First-principles data

1. Sr2CdI6 (P-31m), at 3 GPa: HSE06+D3 change in volume -15.63 %
2. N (Immm), at 1.5 GPa: r²SCAN+D3(BJ) change in volume -16.51 %
3. BCl3 (P63/m), at 1 GPa: HSE06+D3 change in volume -13.89 %
4. Ge4SF6 (R3), at 6 GPa: r²SCAN+D3(BJ) change in volume -18.77 %